DFT-r2SCAN run on Ir3PaB2 (space group P6/mmm) (remark: the magnetic order is undecided) finished: energy by which FM order is favored over the best competing order = -6 meV per magnetic atom